DFT results

Q: What does GGA-PBEsol give for Ni2GeSi (space group P2_1/m)?
A: The lattice constant a is 5.232 Å, the lattice constant b is 3.365 Å, the lattice constant c is 5.671 Å, the density is 7.255 g/cm³, the mean distance to the nearest neighbour is 2.292 Å and the β of the conventional cell is 90.12 °.

Task: estimate the r²SCAN result for a neutral Hf monovacancy in anatase HfO2 (space group I4_1/amd) (30-atom cell, O-rich).
Answer: defect formation energy 7.25 eV

Q: What does GGA-PBE give for a neutral native C interstitial in hexagonal WC (space group P-6m2) (under +0.5% of biaxial strain in the (0001) plane, 36-atom cell, W-rich)?
A: The defect formation energy is 5.43 eV.

Task: estimate the GGA-PBEsol result for a (100)-oriented CuGaO2 surface (space group Pna2_1) (5.3 Å film).
Answer: ionization energy 4.74 eV

Q: What does HSE give for a neutral Te monovacancy (6-fold site) in a sheet of Sb2Te3 (35-atom cell) (remark: doubtful: the step to a band edge, which was taken from another method's bands, may not hold here)?
A: The ionization energy is 4.54 eV.

Q: What does r²SCAN give for In at the Si position in 2H-SiC (space group P6_3mc) (1 in 18) (remark: doubtful: it includes the strain energy of another functional's geometry)?
A: The substitution energy is 4.27 eV.

Experimentally, BN (cubic, F-43m) has an electron affinity of -0.3 eV.
Q: What does HSE give for a 2D form of BN (space group P-6m2) (1 layer)?
A: The electron affinity is 0.96 eV.

Task: estimate the optB88-vdW result for a 2D form of TaS2 (space group R-3m) (3 layers) (remark: doubtful: it includes the strain energy of another functional's geometry).
Answer: cleavage energy 0.39 J/m2